Calculated properties

PbHfxGe1−xO3 (x = 0.25)–NaNbxSb1−xO3 (x = 0.25) heterointerface (substrate: PbHf0.25Ge0.75O3(001)) / a dielectric-dependent hybrid + SOC / valence band lineup (PbHf0.25Ge0.75O3 measured from NaNb0.25Sb0.75O3): 1.425 eV / computed energy gap of PbHf0.25Ge0.75O3: 3.110 eV / computed energy gap of NaNb0.25Sb0.75O3: 4.285 eV
ScAl3–N-terminated diamond(001) interface / r²SCAN with HSE06 band edges (remark: this method failed its lab check) / φ_Bn: 2.88 eV / φ_Bp: 2.42 eV
a-SiO2/largely crystalline HfO2 with a dipole layer of mixed oxide, 50% La plus 50% Zr, dosed at 3.6×10¹⁴ cations cm⁻² / r²SCAN with HSE06's opening (remark: a learned potential made the glass; this method failed its lab check) / computed slab energy gap (E_c − E_v): 5.043 eV
Fm-3m NiSi2(111) on P-3m1 SnSe2(0001) / r²SCAN+rVV10 (remark: this method failed a lab check: work of separation) / work of interfacial separation: 0.78 J m-2
Si(001)/a-Si0.57Hf0.43O1.26N0.49 interface / r²SCAN with dielectric-dependent hybrid r²SCAN band edges (remark: a learned potential made the glass; this method failed its lab check) / valence band lineup (Si measured from Si0.57Hf0.43O1.26N0.49): 2.92 eV / internal photoemission barrier: 3.03 eV
rhombohedral NaScO2(10-14) on a cubic LaAlO3(110) substrate / r²SCAN+rVV10 / work of interfacial separation: 1.20 J m-2 / shortest interatomic distance across the interface: 1.79 Å / interface dipole: -1.11 eV
Mo(110)/Ta2O5(100) interface / r²SCAN+rVV10 (remark: this method failed a lab check: a work of adhesion's change between two substrates) / work of separation (WoS): 1.91 J m-2 / W_adh (upper limit 2 × metal surface energy): 1.91 J m-2 / contact angle: 116 deg
amorphous Al0.5Si0.5N1.17 on 4H-SiC / dielectric-dependent PBE0 (remark: a learned potential made the glass) / computed energy gap of the insulator: 4.263 eV
Pnma GeSe(001) on F-43m SiGe(110) / r²SCAN+rVV10 / work of interfacial separation: 1.18 J m-2 / shortest interatomic distance across the interface: 2.34 Å / interface dipole: -0.58 eV
B32 LiGa(111) on a hexagonal close-packed Os(0001) substrate / r²SCAN+rVV10 / work of interfacial separation: 2.89 J m-2 / shortest interatomic distance across the interface: 2.60 Å / V_CPD: -2.56 eV
P-3m1 Mg(OH)2(0001) on P42/mnm RuO2(101) / r²SCAN+rVV10 (remark: an idealized interface; this method failed its lab check) / inverse interfacial capacitance density including ionic relaxation: -13.6 m²/F / excess equivalent oxide thickness Δt_eq with ions relaxed in the field: -4.7 Å
In0.375Al0.125Ga0.5As0.9375P0.0625–InP heterointerface (substrate: InP(001)) / HSE06 + SOC / conduction band lineup (InP measured from In0.375Al0.125Ga0.5As0.9375P0.0625): 0.080 eV / valence band lineup (In0.375Al0.125Ga0.5As0.9375P0.0625 measured from InP): 0.426 eV / computed energy gap of In0.375Al0.125Ga0.5As0.9375P0.0625: 0.878 eV / computed energy gap of InP: 1.384 eV
ZrPd3–Si(001) interface / r²SCAN with HSE06 band edges (remark: this method failed its lab check) / φ_Bn: 0.53 eV / φ_Bp: 0.59 eV
Pt(111)/rutile-type TiO2(100) interface / r²SCAN+rVV10 (remark: this method failed a lab check: a work of adhesion's change between two substrates) / contact angle: 134 deg
NiSi2(111) contact to Si(111) in the type-A epitaxial orientation, with selenium substituted for silicon at the interface, 1.95·10¹⁴ at./cm² / hybrid DFT (HSE06) (remark: a lone dopant may differ; an idealized interface; the same calculation in r2SCAN failed its lab check) / n-type Schottky barrier height: 0.33 eV / hole barrier height: 0.82 eV
vertical MoSe2/BiClTe heterostructure of monolayers / r²SCAN+rVV10 / binding energy per unit area: 13.81 meV Å⁻² / van der Waals gap: 3.657 Å